First-principles data

CuPt-ordered InGaSb2 (space group R3m) was studied in DFT (r2SCAN) (remark: doubtful), where its electronic DOS in a window of about ±0.2 eV centered on the Fermi energy equals 0.010 states/eV per atom.
Within DFT (PBE), ordered Si1.5Ge0.5C (space group Imm2) is found to have an electronic DOS in a window of about ±0.2 eV centered on the Fermi energy of 0.134 states/eV per atom.
The (001) surface of Ni2GeSi (space group P21/m) (11.5 Å film) was studied in DFT (PBE) (remark: doubtful), where its electronic DOS in a window of about ±0.2 eV centered on the Fermi energy equals 0.450 states/eV per atom.
Within DFT (LDA), CdSiCTe (space group R3m) is found to have an electronic DOS in a window of about ±0.2 eV centered on the Fermi energy of 0.179 states/eV per atom and a mean carrier speed at the Fermi energy of 3.160 10⁵ m/s.
half-Heusler MgNiBi(110) (thickness t = 11.1 Å) was studied in DFT (r2SCAN), where its electronic DOS in a window of about ±0.2 eV centered on the Fermi energy equals 0.481 states/eV per atom.
anatase iridium oxide(110) (thickness t = 4.1 Å) was studied in DFT (r2SCAN), where its electronic DOS in a window of about ±0.2 eV centered on the Fermi energy equals 0.752 states/eV per atom.
Within WC, B2 ScAl (space group Pm-3m) is found to have an electronic DOS in a window of about ±0.2 eV centered on the Fermi energy of 0.402 states/eV per atom and a mean carrier speed at the Fermi energy of 4.413 10⁵ m/s.
B2 CuZn(110) (thickness t = 12.3 Å) was studied in MS2, where its electronic DOS in a window of about ±0.2 eV centered on the Fermi energy equals 0.292 states/eV per atom.